Simulation summary

formula & symmetry & case & method & remark & result \\
\hline
amorphous indium gallium zinc oxide with an atomic ratio of In:Ga:Zn = 4:1:1 & - & In atom (bonded to 6 O; 3.50 Å from the defect) at an O vacancy (charge 0; the missing O was bonded to 4 In; nearest metals In at 1.8 Å, In at 2.1 Å, In at 2.2 Å, In at 2.8 Å and In at 3.5 Å) & r2SCAN & such values missed their lab check, which had only other elements; a learned potential made the glass; includes a lasting rearrangement of the glass; the sign means little, as η is near 1 & C_Q(¹¹⁵In) 233 MHz; EFG tensor asymmetry 0.91 \\
α-cristobalite SiO2(101) with an F coverage of 4.9 nm⁻² & - & ligand transfer F* + Al(C2H5)3 → C2H5* + AlF(C2H5)2, which hands C2H5 to a top Si atom (originally bonded to 3 O and 1 F), 1.63 nm² cell & r2SCAN+rVV10 & - & C-Si separation at the saddle point (bond formed in the reaction) 2.46 Å; Al-F separation at the saddle point (bond formed in the reaction) 1.90 Å; Al-C separation at the saddle point (bond broken in the reaction) 2.06 Å; F-Si separation at the saddle point (bond broken in the reaction) 1.69 Å; lower bound on the barrier's imaginary frequency along the reaction coordinate at the transition state 152 cm^-1 \\
CaF2 & Fm-3m, cubic & Au at an interstitial site (Au_i) & r2SCAN & - & Bader charge of the Au atom in charge state +1 0.60 e \\
amorphous SiBCN containing 8 atomic percent hydrogen (modeled as Si28B24N54C8H10) & - & one NO molecule, at one cell's bottleneck, in a ring of 5 Si, 2 B and 7 N atoms, centred 1.27 Å from the nearest atom of the undisturbed glass, closest contact N to H 2.08 Å & r2SCAN+rVV10 & not checked against measurements; the glass is a bond-switching model; the search can miss sites where the gas takes an electron or reacts; for the intact gas, which may also react with the glass & E_a for permeation (highest transition state on the easiest route through the glass vs. the free gas) 0.73 eV; zero-point energy correction to the permeation barrier 0.05 eV \\
amorphous indium gallium zinc oxide with an atomic ratio of In:Ga:Zn = 2:3:1 & - & hydroxyl's O at interstitial H (charge +1) & LAK with a full core hole on r2SCAN geometries & such values missed their lab check; a learned potential made the glass; some sites aren't minima in HSE06; some sites include a lasting rearrangement of the glass & O K-edge XAS centroid (528–548 eV, 1 eV broadening, calibrated to the measured ZnO peak), averaged over the 3 sites bonded to 1 In and 2 Ga 539.97 eV; spectral center of mass of the oxygen K-edge XAS within 528–548 eV, after 1 eV broadening and alignment to the measured ZnO peak, mean over the 4 oxygen sites whose bonded neighbors are 1 indium, 1 gallium and 1 zinc 539.40 eV; O K-edge XANES onset energy shift with respect to the same atom in the defect-free host, 34-site average 2.01 eV; ΔE_onset (O K-edge XAS, same atom with defect minus without, min over 34 sites) 1.31 eV; chemical shift of the O K absorption edge onset relative to the same atom with no defect (top of the range over 34 sites) 2.67 eV; 1σ spread in the O K-edge onset shift across 34 sites 0.37 eV \\
regular Si-O bond near the a-Y2O3/a-SiO2 interface & - & 0.7 Å into the amorphous SiO2 from interface 1, total charge 0, reaction: Si-O + H2 → Si-H + H-O & HISS & one path at one site in one model; may include a change elsewhere in the stack; not checked against measurements & relative energy of the initial state (zero: separated neutral site and H2 gas molecule) 0.41 eV; energy of the transition state with respect to the neutral site plus free H2 1.88 eV; final-state energy, E_FS, with the bare neutral site and H2 in the gas phase as the energy zero 0.25 eV \\
Ir(cyclo[C(CH2CH2)CHCHCHCH])(chd)* dissociation on Ir(100) (forming Ir(chd)* + cyclo[C(CH2CH2)CHCHCHCH]*) & - & chd: 1,3-cyclohexadiene & harmonic transition-state theory on rev-vdW-DF2 & this method missed its lab check on barriers; an adsorbate's ring lies on the surface, and has nearly left its metal & log₁₀ of the forward rate constant k_f (s⁻¹) at 200 °C 5.6; log₁₀ of the forward rate constant k_f (s⁻¹) at 300 °C 6.9; log₁₀ of the forward rate constant k_f (s⁻¹) at 400 °C 7.8 \\
bulk ZnO (P63mc) in which arsenic occupies 6.25% of the zinc positions (impurity density 2.6×10²¹ cm⁻³) & - & periodic array of neutral dopants, at the undoped r2SCAN lattice, site symmetry m, no spin-orbit coupling & LAK on r2SCAN geometries & not checked against measurements & Bloch character of the unfolded band at the Fermi energy 61 %; As character of the band at the Fermi surface 7.5 %; host band weight on the substitution site before doping (at the Fermi surface) 2.7 % \\
Si(100)-(2×1) with two F atoms per dimer, one at each end & - & C atom (bonded to 2 H, C and Al; one of 3 alike) of intact adsorbed AlEt3, coverage 0.85 per nm² & PBEsol ΔSCF on r2SCAN+rVV10 geometries & not checked against measurements; at best metastable, as a reacted form is lower & C 1s binding energy shift relative to C bonded to 2 H, C and Al in gas-phase triethylaluminum -1.09 eV \\
monoclinic ZrO2 & P2_1/c, monoclinic & complex of Cl incorporated on the O sublattice and Nb incorporated on the Zr sublattice (Cl_O–Nb_Zr), charge -2, on the O site with 3 Zr at 2.05 to 2.16 Å, atom: O with 3 Zr at 2.04 to 2.28 Å and 1 Nb at 2.23 Å, 2.2 Å from the defect & r2SCAN ΔSCF & such values missed their lab check & oxygen 1s core-electron binding energy minus its value at the same site in the defect-free lattice -0.75 eV; O 1s core-level shift with respect to the site-averaged pristine bulk value -0.53 eV; O 1s BE shift due to initial-state effects, relative to the same lattice site in the pristine bulk -0.54 eV; ΔE_B(O 1s) due to final-state effects (vs. the same site in the pristine host) -0.21 eV \\
amorphous oxide of In and Ga in the atomic ratio 1:2 & - & O atom (neighbours In at 2.11 Å (which has 6 O), In at 2.20 Å (5 O), In at 2.24 Å (5 O), In at 2.29 Å (6 O)), defect-free, quenched sample 2, 1 eV broadening, energy scale calibrated to ZnO's measured peak & r2SCAN with half a core hole & such values missed their lab check; a learned potential made the glass & X-ray absorption onset E_onset at the O K edge (0.25 Mb criterion) 531.30 eV; absorption-weighted mean photon energy ⟨E⟩ at the O K edge from 528 to 548 eV 538.46 eV; energy position of peak 1 of 4 in the O K-edge X-ray absorption near-edge structure 533.2 eV; O K-edge NEXAFS peak energy (2nd peak out of 4) 535.8 eV; O K-edge absorption peak energy (3rd of 4 peaks) 539.7 eV; energy position of peak 4 of 4 in the O K-edge X-ray absorption near-edge structure 545.4 eV \\
germanium (100) surface in the 2×1 reconstruction with one hydrogen atom at each end of every dimer & - & etch step (*Ge)2GeF2 + HF(g) + NH3(g) → (*Ge)GeF3 + *GeH + NH3(g) (HF breaking the Ge-Ge back bond, with NH3 as the proton's relay; once the site has reacted with 1 HF), 1.28 nm² cell & RPBE//r2SCAN+rVV10 & not checked against measurements & total binding energy of the two coadsorbed reactants relative to the free molecules and surface (negative if bound) -0.32 eV; overall reaction energy (isolated reactants to isolated products) 0.29 eV; ΔE (separated reactants → adsorbed products) 0.34 eV; E_des of the gaseous product -0.04 eV \\